DFT results

Calculations on N_O-H complex near the a-HfO₂/a-InGa₃Zn₂O₈ interface (2.3 Å into the a-InGa₃Zn₂O₈ from interface 1) with TASK (remark: one site in one model; a metastable level in HSE06; the glass itself may hold the carrier; the same calculation in HSE06 missed its lab check) yield a transition level above valence band of amorphous InGa3Zn2O8 (+2/+1) of 0.94 eV and a transition level above valence band of amorphous InGa3Zn2O8 (+1/0) of 0.41 eV.
Calculations on N_i point defect near the interface of a-Al₂O₃ on a-InGa₃Zn₂O₈ (0.7 Å into the amorphous InGa3Zn2O8 from interface 2, bonded to 1 In + 2 O at charge +3, bonded to 1 Ga + 1 O + 2 Zn at charge -1) with r2SCAN meta-GGA (remark: one site in one model; the glass itself may hold the carrier; includes a wider rearrangement of the stack; the same calculation in HSE06 missed its lab check) yield a transition level above valence band of amorphous InGa3Zn2O8 (+2/+1) of 1.33 eV and a transition level above valence band of amorphous InGa3Zn2O8 (+1/0) of 1.47 eV.